Computed values

Q: What does HSE06 give for a C–Zr defect pair (C_N–Zr_Al) in AlN (minimum-energy configuration at every charge state) (remark: not checked against measurements)?
A: The ε(+1/0) − E_VBM at ΔV/V = -1.5% (hydrostatic) is 1.129 eV, the ε(+1/0) − E_VBM at ΔV/V = +1.5% (hydrostatic) is 1.115 eV, the thermodynamic transition level ε(+1/0) relative to the valence band maximum under -2% biaxial strain in the (001) plane is 1.278 eV, the thermodynamic transition level ε(+1/0) relative to the valence band maximum under +2% biaxial strain in the (001) plane is 0.991 eV, the thermodynamic transition level (+1/0) relative to the valence band maximum, uniaxial stress along [100] giving -1% strain, energetically preferred orientation is 1.152 eV and the thermodynamic transition level (+1/0) relative to the valence band maximum, uniaxial stress along [100] giving +1% strain, energetically preferred orientation is 1.095 eV.

Task: estimate the HSE06 result for C on Si's site next to Mg on Si's site in alpha-quartz SiO2 (space group P3221) (in its lowest form at each charge) (remark: the supercell may bias an open shell's anisotropy; depends on the cell's size; not checked against measurements).
Answer: ε(0/-1) − E_VBM at ΔV/V = -1.5% (hydrostatic) 2.408 eV, ε(0/-1) − E_VBM at ΔV/V = +1.5% (hydrostatic) 2.300 eV, thermodynamic transition level ε(0/-1) relative to the valence band maximum under -2% biaxial strain in the (001) plane 2.334 eV, thermodynamic transition level ε(0/-1) relative to the valence band maximum under +2% biaxial strain in the (001) plane 2.416 eV, thermodynamic transition level (0/-1) relative to the valence band maximum, uniaxial stress along [100] giving -1% strain, energetically preferred orientation 2.338 eV and thermodynamic transition level (0/-1) relative to the valence band maximum, uniaxial stress along [100] giving +1% strain, energetically preferred orientation 2.348 eV

Task: estimate the HSE06 result for Au on Si's site next to In on Si's site in diamond cubic Si (space group Fd-3m) (in its lowest form at each charge) (remark: the spin is unsure).
Answer: ε(0/-1) − E_VBM at ΔV/V = -1.5% (hydrostatic) 0.652 eV, ε(0/-1) − E_VBM at ΔV/V = +1.5% (hydrostatic) 0.662 eV, charge transition level ε(0/-1) relative to the VBM at -2% biaxial strain in the (001) plane, most favorable defect orientation 0.455 eV, charge transition level ε(0/-1) relative to the VBM at +2% biaxial strain in the (001) plane, most favorable defect orientation 0.425 eV, thermodynamic transition level (0/-1) relative to the valence band maximum, uniaxial stress along [110] giving -1% strain, energetically preferred orientation 0.555 eV and thermodynamic transition level (0/-1) relative to the valence band maximum, uniaxial stress along [110] giving +1% strain, energetically preferred orientation 0.561 eV

Q: What does HSE06 give for a C–C defect pair (C_i–C_i) in 4H-SiC (space group P63mc) (minimum-energy configuration at every charge state) (remark: not checked against measurements)?
A: The ε(+1/0) − E_VBM at ΔV/V = -1.5% (hydrostatic) is 0.725 eV, the ε(+1/0) − E_VBM at ΔV/V = +1.5% (hydrostatic) is 0.667 eV, the thermodynamic transition level ε(+1/0) relative to the valence band maximum under -2% biaxial strain in the (001) plane is 0.707 eV, the thermodynamic transition level ε(+1/0) relative to the valence band maximum under +2% biaxial strain in the (001) plane is 0.519 eV, the thermodynamic transition level (+1/0) relative to the valence band maximum, uniaxial stress along [100] giving -1% strain, energetically preferred orientation is 0.607 eV and the thermodynamic transition level (+1/0) relative to the valence band maximum, uniaxial stress along [100] giving +1% strain, energetically preferred orientation is 0.623 eV.